DFT results

Al$_{6}$Ga$_{2}$GdLa [No. 38] by DFT (PBEsol) -> mean distance from Gd to its 16 nearest neighbours 3.357 Å